* IrAuCd2In2 in P4/mmm: DFT (r2SCAN) near-Fermi-level density of states (DOS, window half-width ≈ 0.4 eV) 0.433 states/eV per atom
* Ba2Ca2Hg4BiSb3 in Cm: DFT (r2SCAN) near-Fermi-level density of states (DOS, window half-width ≈ 0.4 eV) 0.311 states/eV per atom
* RaIrPtO6 in P-31c: GAM near-Fermi-level density of states (DOS, window half-width ≈ 0.4 eV) 0.360 states/eV per atom, spin polarization ratio near the Fermi energy -11.80 %, maximum local spin moment 1.253 μ_B
* W2Se in C2/m, at the lattice parameters of Nb2Se: DFT (r2SCAN) near-Fermi-level density of states (DOS, window half-width ≈ 0.4 eV) 0.522 states/eV per atom
* V2S5 in P2_1/m, uniaxially strained by +0.5% along [010]: rev-vdW-DF2 near-Fermi-level density of states (DOS, window half-width ≈ 0.4 eV) 0.262 states/eV per atom, total energy per atom referenced to zero strain 0.178 meV per atom, axial stress under uniaxial loading (tensile positive) 0.589 GPa
* VNi2Si3 in P-4m2: DFT (LDA) near-Fermi-level density of states (DOS, window half-width ≈ 0.4 eV) 0.672 states/eV per atom
* CoNiCu3 in Cm, +5.4% shear, axes [001] and [010]: DFT (PBEsol) near-Fermi-level density of states (DOS, window half-width ≈ 0.4 eV) 0.704 states/eV per atom, spin polarization ratio near the Fermi energy -47.64 %, maximum local spin moment 1.637 μ_B, total energy per atom referenced to zero strain 11.56 meV per atom, shear stress 6.256 GPa
* Ni2AuCuIn8 in P422, +1.5% shear, axes [001] and [110]: DFT (r2SCAN) near-Fermi-level density of states (DOS, window half-width ≈ 0.4 eV) 0.406 states/eV per atom, total energy per atom referenced to zero strain 0.158 meV per atom, shear stress 0.171 GPa